amorphous SiC:H dielectric whose H atomic fraction is 42% (represented by Si40C44H60), reaction Si-H + HBr → Si-Br + H2 of one molecule with one Si-H bond, at one 1.49 Å bond picked as typical, with the attacked Si bonded to 2 H and 2 C, and the leaving H to 1 Si, with the molecule beside it, before it reacts / r²SCAN+rVV10 (remark: the glass is a bond-switching model) / r(Si_attacked–H_leaving): 1.51 Å / Si(attacked)–Br(molecule) distance: 3.90 Å / interatomic distance between the reacting molecule's Br and the migrating H: 1.44 Å / distance between the leaving H and the transferred H: 1.75 Å